transition-state theory on r2SCAN+rVV10 (no better than guessing on published processes) gives the initial uptake of tetrakis(tert-butoxo)hafnium after the inhibitor trimethoxy(propyl)silane (100 Pa; a layer with a one-molecule gap in each cell wherever it stays) on bare Ru(0001) versus amorphous HfO2 with 6.7 OH per nm² (precursor at 10 Pa) (remark: this method missed its lab check on sticking probabilities; first steps on ideal surfaces, not a film's selectivity; one patch of a glass that a learned potential made; this approach missed its lab check on selectivity; uptake on Ru(0001) may be too high) a log10 of the relative uptake rate on Ru(0001) versus HfO2 at 150 °C of 11.7.